Q: What does r2SCAN+rVV10 shifted to the HSE06 gap give for C12H14N2O (space group P-1)?
A: The calculated absorption onset relative to the band gap is 0.04 eV, the absorption threshold for vertical transitions at α = 10 μm⁻¹ is 3.63 eV, the optical absorption coefficient for vertical transitions at a wavelength of 589 nm is 0.00 per μm and the ideal PCE at 0.5 μm absorber thickness (direct transitions only) is 15.0 %.

Task: estimate the HSE06 result for Ba2CuO6Ru (space group I4/mmm).
Answer: calculated bandgap 0.0 eV

Task: estimate the r²SCAN result for Ca4PtSn3 (space group Pmm2).
Answer: average interband dielectric loss factor ε″ over the 800–2500 nm band 15

Q: What does r²SCAN give for BiLa8Si5 (space group I-4) (remark: metallic, and in good metals electrons carry most of the heat)?
A: The B/G ratio is 1.78, the longitudinal elastic wave velocity (v_l) is 3.96 km/s, the shear wave velocity is 2.24 km/s, the Debye-averaged speed of sound is 2.49 km/s, the θ_D is 239 K and the lower limit of lattice thermal conductivity is 0.49 W m⁻¹ K⁻¹.

Q: What does r²SCAN give for Ba8In3 (space group Pm-3m)?
A: The reflectance (λ = 450 nm) is 37 %, the reflectance (λ = 550 nm) is 34 %, the reflectance (λ = 633 nm) is 47 % and the reflectance (λ = 650 nm) is 48 %.

Task: estimate the r²SCAN result for CHf3Pt (space group Cmcm).
Answer: Bader partial charge averaged over Hf sites 1.57 e, Bader partial charge averaged over Pt sites -2.44 e and Bader partial charge averaged over C sites -2.28 e

Q: What does r2SCAN+rVV10 give for BBr2Zr2 (space group R-3m)?
A: The PDOS(E_F) of zirconium 4d orbitals per eV per atom of Zr is 0.47, the PDOS(E_F) of boron 2p orbitals per eV per atom of B is 0.12 and the PDOS(E_F) of bromine 4p orbitals per eV per atom of Br is 0.058.

Task: estimate the r²SCAN result for BiO3Ra (space group C2/m).
Answer: energy above the convex hull 0.0 meV atom⁻¹, cohesive energy E_c 4.39 eV per atom, density ρ 9.38 g/cm^3 and formation enthalpy with spin-orbit coupling -1.841 eV per atom

Q: What does r²SCAN give for Cr2MnV8 (space group C2/m)?
A: The local magnetic moment on Cr is -0.86 μ_B and the local magnetic moment on Mn is -1.23 μ_B.

Q: What does r2SCAN+rVV10 give for Ra2Te3 (space group P-1)?
A: The average volume per atom is 44 A^3/atom.

Q: What does r²SCAN give for Ir4MnTi5 (space group P4/mmm)?
A: The average volume per atom is 14 A^3/atom.

Q: What does r²SCAN give for Sr3IrC4 (space group C2/m)?
A: The mean Bader basin volume V_Bader of Sr is 18.9 Å3, the mean Bader basin volume V_Bader of Ir is 26.9 Å3 and the mean Bader basin volume V_Bader of C is 16.9 Å3.

Task: estimate the r2SCAN+rVV10 result for Rb4La3BiSe8 (space group R-3m).
Answer: average volume per atom 33 A^3/atom

Q: What does r²SCAN give for Mn2Pt3Ta (space group P4/mmm)?
A: The size of the spin moment per manganese atom with spin-orbit interaction included is 4.03 μ_B.

Q: What does r2SCAN+rVV10 give for Bi3K3Te8U (space group R-3m)?
A: The total magnetic moment per atom is 0.0 μB per atom.

Task: estimate the r²SCAN result for Ca2SnZn6 (space group P-3m1).
Answer: elastic constant C11 82.5 GPa, elastic constant C12 41.5 GPa, elastic constant C13 49.5 GPa, elastic constant C33 88.5 GPa, elastic constant C44 30.8 GPa and elastic constant C14 18.0 GPa